Simulation summary

The (11-20) surface of Mg3SSeTe (P3m1) (4.3 Å film) was studied in PET-OMAD-S+D3(BJ) (machine-learned potential), where its surface energy γ equals 0.53 J/m2.